Computed values

With HSE06 + one-dimensional multiphonon theory, we obtain for a Lu_{Hf} center in ferroelectric orthorhombic hafnia (μ_tot(q = 0) = 1 μB, μ_tot(q = -1) = 0 μB) (remark: the same atoms are lower as another defect; from an extrapolated curve; near or past the s-wave limit, so it only shows fast capture; such values missed their lab check badly, and real capture can be far faster) a direct multiphonon capture cross-section at 300 K (hole capture at charge -1) of 1e-13 cm², a direct multiphonon capture cross-section at 150 K (hole capture at charge -1) of 1.5e-13 cm², a direct multiphonon capture cross-section at 450 K (hole capture at charge -1) of 8.1e-14 cm², a direct multiphonon capture coefficient at 300 K (hole capture at charge -1) of 6.3e-07 cm³/s and an activation energy of the capture cross-section near 300 K (hole capture at charge -1) of -0.01 eV.
With HSE06 + one-dimensional multiphonon theory, we obtain for a nearest-neighbor Va_{O}–B_{Si} pair in α-quartz silicon dioxide (μ_tot(q = 0) = 1 μB, μ_tot(q = -1) = 0 μB) (remark: the pair isn't bound at some charges; one vibration describes it poorly; other routes probably dominate; such values missed their lab check badly, and real capture can be far faster) a direct multiphonon capture cross-section at 300 K (hole capture at charge -1) of 1.4e-21 cm², a direct multiphonon capture cross-section at 150 K (hole capture at charge -1) of 6.1e-22 cm², a direct multiphonon capture cross-section at 450 K (hole capture at charge -1) of 4.5e-21 cm², a direct multiphonon capture coefficient at 300 K (hole capture at charge -1) of 7.9e-15 cm³/s and an activation energy of the capture cross-section near 300 K (hole capture at charge -1) of 0.06 eV.
With r2SCAN + one-dimensional multiphonon theory with HSE06 coupling, we obtain for a W_{Ga} center in hexagonal gallium(III) nitride (μ_tot(q = +2) = 1 μB, μ_tot(q = +1) = 2 μB) (remark: from an extrapolated curve; other routes probably dominate; such values missed their lab check badly, and real capture can be far faster) a direct multiphonon capture cross-section at 300 K (hole capture at charge +1) of 1.7e-22 cm².
With HSE06 + one-dimensional multiphonon theory, we obtain for a Ni_{Si} center in silicon-I (μ_tot(q = +1) = 1 μB, μ_tot(q = 0) = 0 μB) (remark: the spin is unsure; near or past the s-wave limit, so it only shows fast capture; such values missed their lab check badly, and real capture can be far faster) a direct multiphonon capture cross-section at 300 K (hole capture at charge 0) of 6.4e-14 cm², a direct multiphonon capture cross-section at 150 K (hole capture at charge 0) of 1.2e-13 cm², a direct multiphonon capture cross-section at 450 K (hole capture at charge 0) of 4.3e-14 cm², a direct multiphonon capture coefficient at 300 K (hole capture at charge 0) of 9.9e-07 cm³/s and an activation energy of the capture cross-section near 300 K (hole capture at charge 0) of -0.02 eV.
Calculations on a nearest-neighbor H_{i}–P_{Si} pair in β-silicon nitride (P6_3/m) (total spin moment of 0 μB in the +2 charge state and 1 μB in the +1 charge state, with a metastable structure in the +1 charge state) with r2SCAN + one-dimensional multiphonon theory with HSE06 coupling (remark: one charge is never the lowest (negative U); the pair isn't bound at some charges; from an extrapolated curve; near or past the s-wave limit, so it only shows fast capture; such values missed their lab check badly, and real capture can be far faster) yield a direct multiphonon capture cross-section at 300 K (electron capture at charge +2) of 1.4e-12 cm².
Calculations on Rh on Al's site in α-Al2O3 (R-3c) (net spin 1 μB at charge +1 and 0 μB at charge 0) with HSE06 + one-dimensional multiphonon theory (remark: depends on where the coupling is taken; such values missed their lab check badly, and real capture can be far faster) yield a direct multiphonon capture cross-section at 300 K (hole capture at charge 0) of 3.2e-17 cm², a direct multiphonon capture cross-section at 150 K (hole capture at charge 0) of 4.2e-17 cm², a direct multiphonon capture cross-section at 450 K (hole capture at charge 0) of 3.1e-17 cm², a direct multiphonon capture coefficient at 300 K (hole capture at charge 0) of 2.6e-10 cm³/s and an activation energy of the capture cross-section near 300 K (hole capture at charge 0) of -0.01 eV.
With DD-r2SCAN + one-dimensional multiphonon theory with HSE06 coupling, we obtain for a nearest-neighbor Va_{O}–Va_{Ga} pair in IGZO (InGaZnO4) (P2/m) (cation-ordered model, O sublattice site surrounded by 2 Ga + 2 Zn at 1.99 Å on average, spin moment 1 μB at charge +2 and 2 μB at charge +1, higher-energy local minimum at charge +2) (remark: may be a broken-symmetry spin state; one charge is never the lowest (negative U); other routes probably dominate; such values missed their lab check badly, and real capture can be far faster) a direct multiphonon capture cross-section at 300 K (hole capture at charge +1) of 3.5e-20 cm².
Calculations on a Hg_{Al} center in wurtzite aluminum nitride (μ_tot(q = 0) = 1 μB, μ_tot(q = -1) = 0 μB) with DD-r2SCAN + one-dimensional multiphonon theory with HSE06 coupling (remark: from an extrapolated curve; other routes probably dominate; near or past the s-wave limit, so it only shows fast capture; such values missed their lab check badly, and real capture can be far faster) yield a direct multiphonon capture cross-section at 300 K (hole capture at charge -1) of 6e-17 cm².